AgBaF<sub>6</sub> [R-3m, #166]; r2SCAN meta-GGA; site moments (Ag) 0.46 μB; site moments (F) 0.08 μB